Simulation summary

amorphous InGaZnO₄, O atom (bonded to 2 In and 1 Ga; 3.67 Å from the defect) at an O vacancy (charge 0; the missing O was bonded to 2 In and 1 Zn; nearest metals In at 1.7 Å, In at 2.0 Å, Zn at 2.6 Å, Ga at 3.4 Å and Ga at 3.7 Å) by HSE06 on r²SCAN geometries (remark: such values missed their lab check; a learned potential made the glass) → electric quadrupole coupling constant C_Q of the O-17 nucleus 6.14 MHz